## Ba8Rh2Pt intermetallic in C2/m
r2SCAN+rVV10 results
nearest neighbours (Ba–Rh): 2.68 Å
nearest neighbours (Ba–Pt): 3.02 Å

## Mg4As2O in I4/mmm
DFT-r2SCAN results
nearest neighbours (Mg–O): 2.04 Å
nearest neighbours (Mg–As): 2.65 Å

## barium strontium tin arsenide Ba2SrSn2As4 in C2/m
r2SCAN+rVV10 results
nearest neighbours (Sn–As): 2.66 Å
nearest neighbours (Sr–As): 3.23 Å
nearest neighbours (Ba–As): 3.39 Å

## ordered Ba0.5Sr0.5CO3 in C2/c
DFT-r2SCAN results
nearest neighbours (C–O): 1.28 Å
nearest neighbours (Sr–O): 2.50 Å
nearest neighbours (Ba–O): 2.76 Å

## EuMnCoGe2 in I-4m2
DFT-r2SCAN results
nearest neighbours (Co–Ge): 2.45 Å
nearest neighbours (Mn–Ge): 2.45 Å
nearest neighbours (Eu–Ge): 3.21 Å

## Fr4CoO4 in C2/m
r2SCAN+U+rVV10 results
nearest neighbours (Co–O): 1.80 Å
nearest neighbours (Fr–O): 2.93 Å

## AgSb2Te4 in R-3m
r2SCAN+rVV10 results
nearest neighbours (Ag–Te): 2.94 Å
nearest neighbours (Sb–Te): 3.00 Å

## ordered Sr0.5Ca0.5Sn in P4/mmm
DFT-r2SCAN results
nearest neighbours (Ca–Sn): 3.45 Å
nearest neighbours (Sr–Sn): 3.45 Å

## ordered Mg0.5Hg0.5F3 in R-3
DFT-r2SCAN results
nearest neighbours (Mg–F): 1.99 Å
nearest neighbours (Hg–F): 2.08 Å

## Ta3NbRu intermetallic in C2/m
DFT-r2SCAN results
nearest neighbours (Ta–Ru): 2.69 Å
nearest neighbours (Nb–Nb): 2.75 Å

## Mn4Co11Ga5 intermetallic in R-3m
DFT-r2SCAN results
nearest neighbours (Co–Co): 2.41 Å
nearest neighbours (Co–Ga): 2.42 Å
nearest neighbours (Mn–Co): 2.42 Å

## CoRuP in F-43m
DFT-r2SCAN results
nearest neighbours (Co–P): 2.31 Å
nearest neighbours (Ru–P): 2.31 Å

## Y2Mg2Pd3 intermetallic in C2/m
DFT-r2SCAN results
nearest neighbours (Mg–Pd): 2.69 Å
nearest neighbours (Y–Pd): 2.84 Å
nearest neighbours (Pd–Pd): 2.95 Å

## AsBr8Tl5 in F-43m
r2SCAN+rVV10 results
nearest neighbours (As–Br): 2.52 Å
nearest neighbours (Tl–Br): 3.11 Å

## BaLa7Mg5Nb3O24 in Cm
DFT-r2SCAN results
nearest neighbours (Nb–O): 1.94 Å
nearest neighbours (Mg–O): 2.02 Å
nearest neighbours (La–O): 2.25 Å
nearest neighbours (Ba–O): 2.53 Å

## yttrium bismuth antimonide Y5BiSb4 in R-3m
r2SCAN+rVV10 results
nearest neighbours (Y–Sb): 3.09 Å
nearest neighbours (Y–Bi): 3.14 Å

## sodium indium tin sulfide Na3In3SnS8 in R-3m
DFT-r2SCAN results
nearest neighbours (Sn–S): 2.58 Å
nearest neighbours (In–S): 2.63 Å
nearest neighbours (Na–S): 2.89 Å

## Eu3O6Si in Cmc21
DFT-r2SCAN results
nearest neighbours (Si–O): 1.64 Å
nearest neighbours (Eu–O): 2.23 Å

## Fe4Pd5Au intermetallic in P4/mmm
DFT-r2SCAN results
nearest neighbours (Fe–Pd): 2.63 Å
nearest neighbours (Au–Au): 2.74 Å

## sodium uranium selenide Na4USe5 in I4/m
r2SCAN+rVV10 results
nearest neighbours (U–Se): 2.65 Å
nearest neighbours (Na–Se): 2.88 Å

## La2PdPtZn intermetallic in P21/m
DFT-r2SCAN results
nearest neighbours (Pt–Zn): 2.61 Å
nearest neighbours (Pd–Zn): 2.76 Å
nearest neighbours (La–Pt): 2.94 Å

## Zr2Cr3Ir in Cmcm
DFT-r2SCAN results
nearest neighbours (Cr–Cr): 2.44 Å
nearest neighbours (Cr–Ir): 2.63 Å
nearest neighbours (Zr–Ir): 2.92 Å

## O6SbSr2Yb in P21/c
DFT-r2SCAN results
nearest neighbours (Sb–O): 1.99 Å
nearest neighbours (Yb–O): 2.19 Å
nearest neighbours (Sr–O): 2.54 Å

## C6H14ClNO in P21
r2SCAN+rVV10 results
nearest neighbours (H–N): 1.04 Å
nearest neighbours (C–H): 1.09 Å
nearest neighbours (C–O): 1.42 Å
nearest neighbours (H–Cl): 2.05 Å